Simulation summary

crystal, system, method, remark, result
"Re (0001) surface, no adsorbates", "etch step ClF3(g) → ClF (on 3 Re) + F (on 1 Re) + F (on 3 Re) (ClF3 breaking its Cl-F bond), 1.05 nm² cell", r2SCAN+rVV10, -, "zero-point contribution to the reaction energy, referenced to the separated reactants and taken to the product -0.03 eV"
Nb(110) + 0.8 F nm⁻² (terrace), "etch step *NbOF2 + *F → NbOF3(g) (the Nb is an adatom, and takes F from the terrace), 1.23 nm² cell", r2SCAN+rVV10, its electronic state is in doubt, zero-point correction to the reaction energy to the separated products 0.00 eV
"stepped (000-1) surface of 4H-SiC (bilayer step height), all other surface sites capped by H", "reaction Br* + H* → HBr(g) (recombinative desorption) at two neighbouring atoms of a step's edge (Si-Br and Si-H), 2.62 nm² cell", r2SCAN+rVV10, a structure isn't fully relaxed; its electronic state is in doubt, zero-point energy correction to the reaction energy to the separated products -0.12 eV
bare bixbyite In2O3(111), "ligand transfer O* + SOCl2 → O-SOCl* + Cl*, which hands Cl to a top In atom (originally bonded to 5 O), 1.78 nm² cell", r2SCAN+rVV10, the ligand ends on another atom, "zero-point contribution to the reaction energy, referenced to the separated reactants and taken to the product 0.04 eV"
otherwise hydrogen-covered silicon (110) surface, "reaction Ge2H6(g) → GeH3* + GeH3* (dissociative adsorption) at two bonded surface atoms (bare Si and bare Si), 1.25 nm² cell", r2SCAN+rVV10, other bonds change too; the product isn't quite the equation's, "ΔE_ZPE of the product state, referenced to the separated reactants 0.00 eV"
W(110) + 0.9 F nm⁻² (terrace), "etch step *WF2 + *F → WF3(g) (the W is an adatom, and takes F from the terrace), 1.13 nm² cell", r2SCAN+rVV10, the open-shell product is less sure, zero-point correction to the reaction energy to the separated products -0.03 eV
amorphous Si2N2O, "reaction Si-O + HF → Si-F + H-O of one molecule with one Si-O bond, at one 1.61 Å bond picked as typical, with the attacked Si bonded to 3 O and 1 N, and the leaving O to 2 Si at an angle of 122° to the bond", r2SCAN+rVV10, a learned potential made the glass; the attacked bond doesn't fully break, ΔE_ZPE for the reaction (starting from the free gas and the empty glass) 0.09 eV
"F-covered monoclinic ZrO2(-111), 18.0 F atoms/nm²", "ligand transfer F* + SiHCl(CH3)2 → Cl* + SiHF(CH3)2, which hands Cl to a top Zr atom (originally bonded to 5 F and 3 O), 1.33 nm² cell", r2SCAN+rVV10, "the ligand ends on another atom; the starting site has a lower form; the surface is metastable, as it has a lower form", change in zero-point energy from the separated reactants to the separated products 0.00 eV
AlN (amorphous), "reaction Al-N + H2O → Al-OH + H-N of one molecule with one Al-N bond, at one 2.04 Å bond picked for a low transition state, with the attacked Al bonded to 4 N, and the leaving N to 4 Al at angles of 87°, 114° and 116° to the bond", r2SCAN+rVV10, a learned potential made the glass; other bonds change too, ΔE_ZPE for the reaction (starting from the free gas and the empty glass) 0.17 eV
amorphous GeO2, "reaction Ge-O + HF → Ge-F + H-O of one molecule with one Ge-O bond, at one 1.75 Å bond picked as typical, with the attacked Ge bonded to 4 O, and the leaving O to 2 Ge at an angle of 132° to the bond", r2SCAN+rVV10, a learned potential made the glass; the attacked bond doesn't fully break, ΔE_ZPE for the reaction (starting from the free gas and the empty glass) 0.10 eV
bare (001) surface of monoclinic HfO2, "etch step *HfCl2 + HCl(g) → *HfCl2-Cl + H (on 1 O) (HCl splitting its H-Cl bond; once the site has reacted with 2 HCl), 1.06 nm² cell", r2SCAN+rVV10, "the surface is metastable, as it has a lower form", "zero-point contribution to the reaction energy, referenced to the separated reactants and taken to the product 0.14 eV"
adsorbate-free Si(001)-(2×1), "reaction SiCl2(g) → SiCl2* (addition to dangling bonds; the Si atom bridges the two sites) at the two atoms of one dimer (bare Ge and bare Ge), 2.36 nm² cell", r2SCAN+rVV10, -, "ΔE_ZPE of the product state, referenced to the separated reactants 0.07 eV"